DFT results

formula & space group & case & theory & remark & result \\
\hline
Cs$_{3}$RbBr$_{2}$I$_{2}$ & R$\bar{3}$m, #166 & Se-on-I substitution (Se$_{\mathrm{I}}$), 1 in 8 & GGA-PBEsol & - & net spin moment of the cell 1 μB \\
β-GaS & P63/mmc & P substituting for S, 1 in 16 & rev-vdW-DF2 & doubtful: the moment doesn't fit the electron count, so bands are partly filled on this k-mesh & net spin moment of the cell 0.556 μB; largest spin moment on one atom 0.068 μB \\
Ta$_{2}$O$_{5}$ (ditantalum pentoxide) & Cmmm, #65 & N-on-O substitution (N$_{\mathrm{O}}$) (site 3 of 3), under +0.8% of biaxial strain in the (001) plane, 20% N & GGA-PBEsol & doubtful & net spin moment of the cell 0.143 μB; largest spin moment on one atom 0.079 μB \\
Mo2SSe3 & P3m1 & V substituting for Mo (next to 6 Se), 1 in 8 & DFT-LDA & doubtful & net spin moment of the cell 0.001 μB; largest spin moment on one atom 0.000 μB \\
GaAl3B2N6 & Cm & Pb substituting for Al (site 3 of 3), 1 in 9 & r²SCAN & - & net spin moment of the cell 1 μB; largest spin moment on one atom 0.222 μB \\
GeSi$_{3}$O$_{8}$ & C2/m, #12 & N-on-O substitution (N$_{\mathrm{O}}$) (site 2 of 3), 12.5% N & DFT-LDA & - & net spin moment of the cell 0.991 μB; largest spin moment on one atom 0.544 μB \\
SnSi3O8 & C2/m & neutral Si vacancy (site 2 of 2), 48-atom cell & r2SCAN+D3(BJ) & - & net spin moment of the cell 4 μB; largest spin moment on one atom 0.636 μB \\
rhombohedral germanium(II) telluride & - & neutral Ge on the Te site (Ge$_{\mathrm{Te}}$), 32-atom cell & GGA-PBEsol & doubtful & net spin moment of the cell 0.043 μB \\
Hf$_{2}$S$_{3}$Se & P3m1, #156 & neutral Se vacancy (V$_{\mathrm{Se}}$), 24-atom cell & AM05 & doubtful & net spin moment of the cell 0.261 μB; largest spin moment on one atom 0.033 μB \\
MgZnO2 & R-3m & neutral Zn vacancy, 32-atom cell & DFT-LDA & - & net spin moment of the cell 2 μB; largest spin moment on one atom 0.277 μB \\
tetragonal barium metatitanate & - & neutral O vacancy (V$_{\mathrm{O}}$) (2-fold site), 40-atom cell & GGA-PBE & doubtful: the moment doesn't fit the electron count, so bands are partly filled on this k-mesh & net spin moment of the cell 1.448 μB; largest spin moment on one atom 0.133 μB \\
Al$_{4}$As$_{3}$P & P$\bar{4}$3m, #215 & Pb-on-Al substitution (Pb$_{\mathrm{Al}}$), 1 in 16 & DFT-LDA & - & net spin moment of the cell 0.919 μB; largest spin moment on one atom 0.192 μB \\
GeSi$_{5}$N$_{8}$ & Pm, #6 & C-on-N substitution (C$_{\mathrm{N}}$) (site 5 of 8), 12.5% C & mBJ & - & net spin moment of the cell 1 μB; largest spin moment on one atom 0.403 μB \\
In$_{3}$AlPAs$_{3}$ & P3m1, #156 & neutral In vacancy (V$_{\mathrm{In}}$) (site 1 of 3), 32-atom cell & PBE+D3 & doubtful & net spin moment of the cell 0.918 μB \\
calcium magnesium oxide (CaMg$_{4}$O$_{5}$) & R$\bar{3}$m, #166 & neutral Ca vacancy (V$_{\mathrm{Ca}}$), 40-atom cell & r²SCAN & - & net spin moment of the cell 1.998 μB; largest spin moment on one atom 0.222 μB \\
RbCl & R-3m & Se substituting for Cl, under +1% of biaxial strain in the (111) plane, 1 in 16 & rVV10 & - & net spin moment of the cell 1 μB; largest spin moment on one atom 0.463 μB \\
Sn3Ge3N8 & P-6 & C substituting for N (next to 3 Sn), 1 in 16 & GGA-PBE & - & net spin moment of the cell 1 μB; largest spin moment on one atom 0.351 μB \\
alpha-Si3N4 & P31c & C substituting for N (site 2 of 4), 1 in 16 & PBE+D3 & doubtful & net spin moment of the cell 0.499 μB; largest spin moment on one atom 0.182 μB \\
Cd2TeSe & P-4m2 & V substituting for Cd, 1 in 16 & GGA-PBE & doubtful: the moment doesn't fit the electron count, so bands are partly filled on this k-mesh & net spin moment of the cell 2.75 μB; largest spin moment on one atom 2.189 μB \\
Hf4SSe6Te & Pm & neutral Se vacancy (site 2 of 6), 24-atom cell & DFT-LDA & doubtful: the moment doesn't fit the electron count, so bands are partly filled on this k-mesh & net spin moment of the cell 0.687 μB; largest spin moment on one atom 0.175 μB \\
SnSSe & - & As-on-Se substitution (As$_{\mathrm{Se}}$) in a sheet, 14.3% As & GGA-PBE & doubtful: the moment doesn't fit the electron count, so bands are partly filled on this k-mesh & net spin moment of the cell 0.606 μB; largest spin moment on one atom 0.089 μB \\
Mo$_{2}$S$_{3}$Se & P3m1, #156 & neutral Mo vacancy (V$_{\mathrm{Mo}}$) (next to 6 S), 24-atom cell & GGA-PBEsol & doubtful: the moment doesn't fit the electron count, so bands are partly filled on this k-mesh & net spin moment of the cell 1.812 μB; largest spin moment on one atom 0.230 μB \\
WMo$_{3}$S$_{6}$Se$_{2}$ & P3m1, #156 & As-on-S substitution (As$_{\mathrm{S}}$) (site 4 of 6), 1 in 18 & DFT-LDA & doubtful & net spin moment of the cell 0.004 μB; largest spin moment on one atom 0.001 μB \\
indium gallium aluminum nitride (InGa$_{3}$Al$_{2}$N$_{6}$) & Cm, #8 & neutral N vacancy (V$_{\mathrm{N}}$) (next to 2 Al and 2 Ga), 36-atom cell & PBE+D3 & doubtful & net spin moment of the cell 0.477 μB; largest spin moment on one atom 0.089 μB \\
zinc-blende SiGe & - & neutral Ge vacancy (V$_{\mathrm{Ge}}$), 32-atom cell & TPSS & doubtful: the moment doesn't fit the electron count, so bands are partly filled on this k-mesh & net spin moment of the cell 0.667 μB; largest spin moment on one atom 0.042 μB \\
CuGaW2O8 & P2 & neutral Cu-on-W antisite (6-fold site), 24-atom cell & r²SCAN & - & net spin moment of the cell 1 μB; largest spin moment on one atom 0.967 μB \\
Cd3 S1 Se1 Te1 & P1 & Sb$_{Te}$ (site 1 of 2), 1 in 4 & PBEsol+D3 & doubtful: the moment doesn't fit the electron count, so bands are partly filled on this k-mesh & net spin moment of the cell 0.666 μB; largest spin moment on one atom 0.283 μB \\
Al4TeSe2S & P3m1 & Ge substituting for Al (site 4 of 4), under +0.75% of biaxial strain in the (0001) plane (on the ordered crystal's own axes), 1 in 16 & DFT-LDA & doubtful: the moment doesn't fit the electron count, so bands are partly filled on this k-mesh & net spin moment of the cell 0.723 μB; largest spin moment on one atom 0.183 μB \\
GaAlAsSb & P3m1, #156 & Ti-on-Al substitution (Ti$_{\mathrm{Al}}$), 1 in 9 & PW91 & doubtful: the moment doesn't fit the electron count, so bands are partly filled on this k-mesh & net spin moment of the cell 0.656 μB; largest spin moment on one atom 0.463 μB \\
indium gallium aluminum nitride (In$_{3}$GaAl$_{2}$N$_{6}$) & P3m1, #156 & Zn-on-In substitution (Zn$_{\mathrm{In}}$) (site 3 of 3), 1 in 9 & DFT-LDA & doubtful & net spin moment of the cell 0.188 μB; largest spin moment on one atom 0.043 μB \\
BaSrTi$_{2}$O$_{6}$ (BST 50/50) & Amm2, #38 & N-on-O substitution (N$_{\mathrm{O}}$) (site 3 of 3), 8.33% N & GGA-PBE & - & net spin moment of the cell 1 μB; largest spin moment on one atom 0.233 μB \\
Mg$_{3}$Zn$_{3}$TeSe$_{5}$ & P31m, #157 & Sb-on-Se substitution (Sb$_{\mathrm{Se}}$) (next to 1 Mg and 3 Zn), 20% Sb & PBE+D3(BJ) & doubtful & net spin moment of the cell 0.165 μB; largest spin moment on one atom 0.028 μB \\